Compound & Method & Remark & ΔE$_{el}$ for the reaction [eV] & ΔG at 200 °C with each gas at 1 bar [eV] & ΔG at 300 °C with each gas at 1 bar [eV] & ΔG at 400 °C with each gas at 1 bar [eV] \\
\hline
MoCl$_{4}$(g) + 4/3 (CH$_{3}$)$_{3}$CNH$_{2}$(g) = Mo(s) + 4/3 CH$_{3}$C(CH$_{2}$)CH$_{3}$(g) + 2/3 N$_{2}$(g) + 4 HCl(g) & optB88-vdW//rev-vdW-DF2 & this method missed its lab check, putting depositions too far uphill & 2.72 & -0.16 & -0.65 & -1.14 \\
the reaction IrH(PF3)4(g) + 5 Al(CH3)3(g) + 13 H2(g) → IrAl(s) + 4 AlF3(g) + 15 CH4(g) + 4 PH3(g) & optB88-vdW//rev-vdW-DF2 & this method missed its lab check, putting depositions too far uphill & -19.13 & -20.07 & -20.52 & -20.89 \\
reaction Ti(CH3)2Cp2(g) + 2 SiH3CH3(g) → TiSi2(s) + 14/5 CpH(g) + 28/5 H2(g) & rev-vdW-DF2 & this method missed its lab check, putting depositions too far uphill & 2.78 & -0.86 & -1.48 & -2.11 \\
reaction 3 IrCp(CO)2(g) + 5/2 SiH2Cl2(g) → Ir3Si(s) + 3 CpH(g) + 3/2 SiCl2(g) + 6 CO(g) + 2 HCl(g) & rev-vdW-DF2 & this method missed its lab check, putting depositions too far uphill & 5.55 & 0.48 & -0.52 & -1.49 \\